With DFT-PBEsol, we obtain for substitutional Sb on the Bi site (Sb(Bi)) in La4Bi2AsN2 (C2/m) (1 of 6 replaced) a density of states within about 0.4 eV of the Fermi energy of 0.347 states/eV per atom.

With DFT-r2SCAN, we obtain for SrIrZn2 (R3m) (remark: doubtful) a density of states within about 0.4 eV of the Fermi energy of 0.432 states/eV per atom.

Calculations on substitutional Na on the Hf site (Na(Hf)) in ordered Hf0.5Zr0.5V2 (F-43m) (1 of 4 replaced) with DFT-PBEsol yield a density of states within about 0.4 eV of the Fermi energy of 1.494 states/eV per atom.

Calculations on a neutral Ca monovacancy (V(Ca)) (3-fold site) in SrCa2Cu2 (Cc) (periodic cell with 30 atoms) with DFT-PBEsol yield a density of states within about 0.4 eV of the Fermi energy of 0.649 states/eV per atom.

With DFT-r2SCAN, we obtain for a neutral Fe vacancy (next to 8 Fe) in Fe3Ir (Fm-3m) (32-atom cell) a density of states within about 0.4 eV of the Fermi energy of 0.485 states/eV per atom, a spin polarization around the Fermi energy of -32.84 %, a net spin magnetisation per cell of 74.3 Bohr magnetons and a largest on-site spin moment of 3.174 Bohr magnetons.

Calculations on a neutral C interstitial (C(i)) in Hf4SiN3 (P6_3/mmc) (periodic cell with 48 atoms) with WC yield a density of states within about 0.4 eV of the Fermi energy of 0.311 states/eV per atom.

Calculations on PtGaSi (F-43m) with MS-PBEl (remark: doubtful) yield a density of states within about 0.4 eV of the Fermi energy of 0.381 states/eV per atom.

With DFT-HSE06, we obtain for substitutional Si on the C site (Si(C)) (site 1 of 2) in V3W4C2N5 (P3m1) (16.7% Si doping) a density of states within about 0.4 eV of the Fermi energy of 0.239 states/eV per atom.

Calculations on Ti3Nb2Ru6Al (Pmm2) with HSEsol (remark: doubtful: the average over energy may be far from the value at the Fermi level itself, and can even change the other way) yield a density of states within about 0.4 eV of the Fermi energy of 0.242 states/eV per atom.

Calculations on Ta2NbW5 (P2/m) with BLYP yield a density of states within about 0.4 eV of the Fermi energy of 0.544 states/eV per atom.

With DFT-PBEsol, we obtain for a neutral Ti-on-Ge antisite defect (Ti(Ge)) in TiVGe (I4/mmm) (periodic cell with 30 atoms) a density of states within about 0.4 eV of the Fermi energy of 0.706 states/eV per atom.

Calculations on substitutional Ti on the Zr site (Ti(Zr)) in ZrNb3C2N2 (P4/mmm) (1 of 4 replaced) with DFT-PBEsol yield a density of states within about 0.4 eV of the Fermi energy of 0.388 states/eV per atom.

Calculations on Ti substituting for Zr (site 3 of 3) in HfZr5P6 (C2/m) (1 in 15) with vdW-DF2 yield a density of states within about 0.4 eV of the Fermi energy of 0.547 states/eV per atom.

With DFT-r2SCAN, we obtain for substitutional In on the Ag site (In(Ag)) in Pd5AgP (P4/mmm) (1 of 4 replaced) a density of states within about 0.4 eV of the Fermi energy of 0.438 states/eV per atom.

Calculations on substitutional Sn on the Ga site (Sn(Ga)) (site 1 of 3) in Sr2Au3CuGa4 (C222) (1 of 12 replaced) with DFT-r2SCAN yield a density of states within about 0.4 eV of the Fermi energy of 0.404 states/eV per atom.

Calculations on substitutional Li on the In site (Li(In)) in B1 indium monoselenide (1 of 16 replaced) with MS1 yield a density of states within about 0.4 eV of the Fermi energy of 0.383 states/eV per atom.

With r2SCAN+D3(BJ), we obtain for substitutional Hf on the Mo site (Hf(Mo)) (site 1 of 5) in TaWMo5 (I4mm) (1 of 25 replaced) a density of states within about 0.4 eV of the Fermi energy of 0.474 states/eV per atom.

With r2SCAN-L, we obtain for a neutral Nb-on-Ru antisite defect (Nb(Ru)) (13-fold site) in NbRu3Si2 (P4/mmm) (periodic cell with 24 atoms) a density of states within about 0.4 eV of the Fermi energy of 0.500 states/eV per atom.

With HSE12s, we obtain for a neutral Rh-on-Ge antisite defect (Rh(Ge)) (site 4 of 4) in Rh3IrGe4 (Pm) (periodic cell with 32 atoms) a density of states within about 0.4 eV of the Fermi energy of 0.350 states/eV per atom.

With DFT-HSE06, we obtain for a neutral Mn-on-Ir antisite in MnIrPt2 (P4/mmm) (32-atom cell) a density of states within about 0.4 eV of the Fermi energy of 0.531 states/eV per atom, a spin polarization around the Fermi energy of 1.13 % and a largest on-site spin moment of 4.358 Bohr magnetons.

Calculations on a neutral Sc monovacancy (V(Sc)) (next to 7 Al, 1 In and 6 Sc) in Sc6InAl5 (Immm) (periodic cell with 24 atoms) with DFT-r2SCAN yield a density of states within about 0.4 eV of the Fermi energy of 0.574 states/eV per atom.

With r2SCAN-L, we obtain for a neutral C interstitial (C(i)) in Nb11W5 (Pm-3m) (periodic cell with 32 atoms) a density of states within about 0.4 eV of the Fermi energy of 0.904 states/eV per atom.

Calculations on substitutional Al (Al(Ag)) in silver (1 of 27 replaced) with DFT (LDA) (remark: doubtful) yield a density of states within about 0.4 eV of the Fermi energy of 0.315 states/eV per atom.

With MS0, we obtain for a neutral Sb interstitial (Sb(i)) in Ba5Sb3 (P6_3/mcm) (periodic cell with 32 atoms) a density of states within about 0.4 eV of the Fermi energy of 0.234 states/eV per atom.

Calculations on a neutral In-on-Sn antisite defect (In(Sn)) in Rh6In3B2Sn2 (P-62m) (periodic cell with 26 atoms) with optB88-vdW yield a density of states within about 0.4 eV of the Fermi energy of 0.382 states/eV per atom.

With DFT-r2SCAN, we obtain for substitutional Al on the Ge site (Al(Ge)) (4-fold site) in Sr2AgGa4Ge3 (C222) (1 of 9 replaced) a density of states within about 0.4 eV of the Fermi energy of 0.274 states/eV per atom.

Calculations on Li substituting for Ti in Ti3Ni4 (R-3) (1 in 12) with DFT-r2SCAN yield a density of states within about 0.4 eV of the Fermi energy of 0.770 states/eV per atom.

With vdW-DF3-opt1, we obtain for Y3NiIn2Ga3 (P31m) a density of states within about 0.4 eV of the Fermi energy of 0.431 states/eV per atom.

Calculations on substitutional Y on the La site (Y(La)) in LaAl4 (Immm) (1 of 5 replaced) with DFT-r2SCAN yield a density of states within about 0.4 eV of the Fermi energy of 0.463 states/eV per atom.

Calculations on substitutional Zr on the Ti site (Zr(Ti)) (site 1 of 3) in HfTi5N5 (C2/m) (10% Zr doping) with DFT-HSE06 yield a density of states within about 0.4 eV of the Fermi energy of 0.358 states/eV per atom.

With v2-sregTM, we obtain for a neutral Pt vacancy in MgPtPdGe (F-43m) (32-atom cell) a density of states within about 0.4 eV of the Fermi energy of 0.438 states/eV per atom.

With DFT-PBEsol, we obtain for Ta5VRhNi (Pmm2) a density of states within about 0.4 eV of the Fermi energy of 0.868 states/eV per atom, a VRH shear modulus G of 104.2 GPa, a Young's modulus E in the Hill approximation of 271.2 GPa, a Γ-point frequency of the computational cell's topmost phonon branch of 315.8 1/cm, a ΔE_mix vs. Pm-3 V6RhNi and Pm-3 Ta6RhNi of 24.55 meV per atom and a ν_H of 0.301.